Calculated properties

With LAK on r2SCAN geometries, we obtain for an O atom (bonded to 1 In, 1 Ga and 2 Zn; 3.26 Å from the defect) at an O vacancy (charge +2; the missing O was bonded to 1 In, 1 Ga and 1 Zn; nearest metals Zn at 1.7 Å, In at 2.1 Å, Ga at 2.9 Å, Zn at 3.2 Å and Zn at 3.5 Å) in a-InGaZnO4 model prepared by cooling at 270 K/ps (remark: such values missed their lab check; a learned potential made the glass; includes a lasting rearrangement of the glass) a ¹⁷O NMR quadrupolar coupling parameter C_Q of 3.80 MHz.